compound, space group, case, method, result
Tl3CO3F, P63/m, "Ge substituting for C, 1 in 4", vdW-DF-C09, calculated largest spacing between adjacent energy levels near the Fermi level 2.313 eV; calculated gap between the highest occupied and lowest unoccupied levels 2.313 eV
Ca2Ir2GeSi, P4mm, "neutral Ca vacancy (14-fold site), 24-atom cell", r2SCAN, density of states within about 0.4 eV of the Fermi energy 0.427 states/eV per atom
Nb2VMo5, I4/mmm, -, PET-MAD-S 1.6 (machine-learned potential), formation energy per atom -0.07 eV atom⁻¹
GaIn7S2Se6, P3m1, "neutral native S interstitial, 48-atom simulation cell, with respect to the elemental phases", rVV10, formation energy 0.70 eV